Computed values

r²SCAN predicts that GaSb (F-43m) at 6.25% Cd occupancy of the Ga site (1.1×10²¹ Cd atoms per cm³) (charge-neutral periodic doping, cell fixed to the undoped r2SCAN+rVV10 lattice, dopant site symmetry -43m) (remark: not checked against measurements) has a mean Cd nearest-neighbour bond length of 2.735 angstrom, a Cd displacement from the substitutional site of 0.00 angstrom and a mean nearest-neighbour distance at the substitution site in the pristine host of 2.643 angstrom.